[rev-vdW-DF2] SiH2I adsorbed on the CO-precovered Si-terminated NiSi2(111) surface (7.8 CO/nm²), 1.15 nm² surface supercell (remark: the layer has a lower arrangement that the search missed; the layer is metastable): d_min(Si_ads-Si_surf) = 2.33 Å, d(Si–H) in the adsorbate = 1.49 Å, d(Si–I) in the adsorbate = 2.48 Å
[ωB97M-V/C-PCM//B3LYP-D4] ethylenediamine-promoted Si–O bond hydrolysis of the SiO2 cluster model Si(OSiH3)3-OH in water, 3 extra explicit H2O, [etchant] = 1 M, associative pathway (remark: this method missed its lab check): ΔG_RC relative to isolated reactants (T = 25 °C) = -3.1 kJ mol⁻¹, free energy of TS1 (Si–O formation with H transfer) relative to the isolated reactants at 25 °C = 41.8 kJ mol⁻¹, Gibbs free energy of the first intermediate (adduct) relative to the separated reactants at 25 °C = 36.0 kJ mol⁻¹, relative Gibbs energy of the adduct INT2 (25 °C, separated reactants as zero) = 25.6 kJ mol⁻¹, G_rel of the 3rd TS (H transfer, T = 25 °C, zero at separated reactants) = 44.5 kJ mol⁻¹, relative Gibbs energy of intermediate 3 (adduct, 25 °C, separated reactants = 0) = 36.5 kJ mol⁻¹
[HSE06 on r²SCAN geometries] amorphous oxide of In and Ga in the atomic ratio 1:1, Ga atom (bonded to 4 O; 3.06 Å from the defect) at interstitial H (charge -1; as a hydroxyl; nearest metals Ga at 2.3 Å, Ga at 2.6 Å, In at 2.6 Å, In at 2.9 Å and Ga at 3.1 Å) (remark: such values missed their lab check; a learned potential made the glass; metals trap two of the electrons, and in HSE06 such forms are almost never as stable as charge +1; includes a lasting rearrangement of the glass): ⁷¹Ga quadrupolar coupling constant C_Q = 18.8 MHz
[PBEsol] W (space group Im-3m), Ir on W's site at the ⟨100⟩ edge dislocation, Burgers vector ⟨100⟩, line along ⟨011⟩, glide plane (011), one defect per 8.9 Å of line: nearest-neighbor distance of Ir in the bulk = 2.76 Å, Löwdin charge of Ir in the bulk = 0.30 e
[r²SCAN+rVV10] wz-GaN:Zn,Ti with 8.33% Zn and 8.33% Ti as percentages of all cation sites, (0001) film, 0% biaxial strain, Ga40Zn4Ti4N48 SQS cell, homogeneous polarization switching via the h-BN-like structure (remark: not checked against measurements): polarization switching barrier = 466.5 meV per formula unit, relative energy of the reversed state (initial state = 0, dopants not redistributed) = 1.7 meV per formula unit, spontaneous polarisation along c, taken as half the switched charge = 131.8 μC/cm²
[HSE06] anatase TiO2 (space group I41/amd, no. 141), chromium-on-titanium substitution, charge 0, spin 1, about C2v symmetry, nucleus: Ti with 6 O at 1.86 to 2.04 Å, 3.02 Å from the atom with the most spin, mean of 2 alike (remark: not checked against measurements): nuclear quadrupole coupling constant C_Q of ⁴⁷Ti = 10.2 MHz, quadrupolar asymmetry parameter η_Q = 0.00
[r2SCAN] Ge (space group Fd-3m, no. 227), He interstitial at the 90° Shockley partial dislocation, Burgers vector 1/6⟨112⟩, line along ⟨110⟩, glide plane (111), core structure: glide set, with the double-period reconstruction, one defect per 16.1 Å of line (remark: this method missed its lab check in Si): binding energy to the dislocation in charge state 0 (positive = attractive) = 0.45 eV
[DD-PBE0 on HSE06 geometries] theta-Al2O3 (space group C2/m, no. 12), magnesium-on-aluminum substitution neighboring a magnesium-on-aluminum substitution, charge +1, spin 3/2, on the Al site with 4 O at a mean 1.77 Å and the Al site with 6 O at a mean 1.93 Å, about C1 symmetry, nucleus: Mg with 6 O at 1.96 to 2.12 Å, part of the defect, 2.06 Å from the atom with the most spin (remark: the isotropic part lacks core polarization): A_iso(²⁵Mg) = 0.73 MHz, axial component b of the ²⁵Mg hyperfine tensor (A_∥ = A_iso + 2b) = -0.11 MHz
[RPBE] NO adsorbed on bare θ-TaN(0001), ending in Ta, coverage 1.12 per nm², intact (remark: the surface is metastable, as it has a lower form; at best metastable, as a reacted form is lower in r2SCAN+rVV10): shortest bond length between an N atom of the adsorbate and an Ta atom of the surface = 2.00 Å
[HSE06 + one-dimensional multiphonon theory] monoclinic Ga2O3, bismuth-on-gallium substitution, at the Ga site with 6 O neighbors (average distance 2.00 Å), spin moment 0 μB in the +2 charge state and 1 μB in the +1 charge state (remark: from an extrapolated curve; such values missed their lab check badly, and real capture can be far faster): σ_n (direct multiphonon, 300 K, q = +2) = 2.4e-14 cm², σ_n (direct multiphonon, 150 K, q = +2) = 2.2e-14 cm², σ_n (direct multiphonon, 450 K, q = +2) = 3.6e-14 cm², electron capture coefficient C_n at 300 K by direct multiphonon capture, initial charge state +2 = 5.4e-07 cm³/s, E_a of the electron capture cross section around 300 K, defect initially in charge state +2 = 0.02 eV
[PBEsol] bare molybdenum (110) substrate, band of the scissor of CH2 bonded to C and three Mo (one mode per cell) at the reacting site after the step Et* → CH2=CH2* + H* (earlier: Et is adsorbed alone), 1.1 nm² supercell (remark: not checked against measurements; the product may have lower forms): out-of-plane IR intensity per cell = 2.0 km/mol
[one-shot HSE06 on r²SCAN+rVV10 orbitals and geometries] Pca2_1 ZrO2 (101) slab in vacuum (8 cation layers), polarized along c, with F⁻ adsorbates on the positive surface and fluorine substituted for oxygen on the negative, each at a coverage of 2 per 37 Å² (remark: not checked against measurements; the bare film is only metastable): ionisation energy minus that of the adsorbate-free film (taken from the bulk valence band edge, mean of both sides) = 0.00 eV
[RPBE//rev-vdW-DF2] Ir(cyclo[CCHCHCHCH])(cod) adsorbed on Ir(100), cod: 1,5-cyclooctadiene (remark: the same calculation in rev-vdW-DF2 missed its lab check; an adsorbate's ring lies on the surface, and has nearly left its metal): E_f [reference phases: Ir(s), CH4(g), H2(g)] = 13.95 eV
[HSE06 (relaxed in HSE06)] self-trapped holes (a peroxide at charge +2) in amorphous InGaZnO4 of low density (5.53 g/cm³), on atoms near (within a few Å of) an O site of the highest valence state, which started with one Ga bond of 1.95 Å and Zn bonds of 1.97, 2.04 and 2.08 Å (remark: a learned potential made the glass; not checked against measurements, and a related check on crystals missed; one site in one model; includes a lasting rearrangement of the glass; a lower form of another sort isn't counted): U_eff = -1.65 eV
[r²SCAN+rVV10] monoclinic As2Se3 (space group P21/c), interstitial Pt: minimum Pt–Se interatomic distance in charge state +2 = 2.47 Å, minimum Pt–As interatomic distance in charge state 0 = 2.38 Å, minimum Pt–As interatomic distance in charge state -2 = 2.39 Å
[r2SCAN] amorphous In-Ga-Zn oxide (In:Ga:Zn = 2:1:2), O atom (bonded to 1 In, 1 Ga and 1 Zn; 3.69 Å from the defect) at an O vacancy with one H 2.2 Å away (charge -1; as H on metal; the missing O was bonded to 2 In and 1 Zn; the metals nearest to the vacant site are Zn at 1.7 Å, In at 2.0 Å, In at 2.4 Å, Zn at 2.9 Å and Ga at 3.5 Å) (remark: not checked against measurements; a learned potential made the glass; metals trap two of the electrons, and in HSE06 such forms are almost never as stable as charge +1; without the cell's charged background, about 0.2 eV higher per unit of positive charge; with the core hole its sign may differ): ΔE_B(O 1s, initial state) with respect to the pristine-film O average = 0.01 eV, defect-induced initial-state shift in the O 1s binding energy of the same atom = 0.29 eV
[HSE06] 4H-SiC (space group P63mc, no. 186), gallium-on-silicon substitution neighboring a boron-on-carbon substitution, 4H polytype, charge -1, spin 1/2, on the hexagonal site of Si and the quasi-cubic site of C, about Cs symmetry, nucleus: C with 4 Si at 1.88 to 1.90 Å, 2.99 Å from the atom with the most spin: smallest-magnitude principal value of the ¹³C hyperfine tensor = 9.68 MHz, principal ¹³C hyperfine coupling constant of intermediate magnitude = 9.95 MHz, A(¹³C) principal value (largest in magnitude) = 20.6 MHz, core spin-polarisation contribution to the ¹³C Fermi contact term = -3.67 MHz
[rev-vdW-DF2] HfSSe (S-Hf-Se from the top) on HfSe2 in the AbC BcA stacking, sites labeled bottom to top, uppercase for anions and lowercase for cations, strained to the same lattice parameter (remark: not checked against measurements): electrostatic potential jump from the vacuum below to the vacuum above = 35.6 mV, interlayer shear mode of rigid layers = 9.2 cm⁻¹, layer-breathing mode (LBM) frequency for rigid layers = 27.4 cm⁻¹
[rev-vdW-DF2] AlClF2 adsorbed on Al-terminated NiAl(100): d_min(Al_ads-Al_surf) = 2.79 Å, closest F(ads)–Al(surf) contact = 1.84 Å, d(Al–Cl) in the adsorbate = 2.11 Å, d(Al–F) in the adsorbate = 1.87 Å
[r2SCAN] (20-25)[1-210] STGB in hcp Ti (remark: r2SCAN puts another bulk phase lower; may depend on the cell's size): site-to-nucleus distance of the largest interstitial site = 2.26 Å
[LC-ωPBE-D3(BJ)/SMD//B3LYP-D4 with no outer waters and a literature proton hydration energy] ionization equilibrium [CeF3(H2O)5]⁺ ⇌ H⁺ + [CeF3(OH)(H2O)3] + H2O in aqueous media (remark: the same calculation in ωB97M-V/SMD missed its lab check; the method's mean absolute error on like measurements is 4.1 log units): pK_a at 25 °C = 3.2
[rev-vdW-DF2] bilayer of H-WSeTe (Se-W-Te from the bottom) in AbA BcB stacking, stacking order: bottom → top, anions: uppercase (remark: not checked against measurements; sensitive to the choice of valence shells): interlayer separation measured between the facing planes of atoms = 3.287 Å
[r²SCAN-D4/SMD//B3LYP-D4] breaking of the Si-O bond in a cluster model of SiO2, Si(OH)3-OSiH3, by H3PO4 with H3O⁺ participation in the aqueous phase, with 3 extra waters treated explicitly, 1 mol L⁻¹ preassembled etchant, via an associative path other than the lowest path identified (remark: this method missed its lab check): Gibbs free energy of activation ΔG‡ at 25 °C for the greatest climb from the reactants or any previously reached minimum = 77.9 kJ mol⁻¹
[r²SCAN on r²SCAN+rVV10 geometries] bare GaAs(110), intact adsorbed N2H4, coverage 0.74 per nm²: vacuum-level shift upon adsorption (vs. the adsorbate-free surface) = -0.43 eV